Simulation summary

ZrSi$_5$N$_8$ [I$\bar{4}$]; rev-vdW-DF2; volume per atom: 10.7 Å^3/atom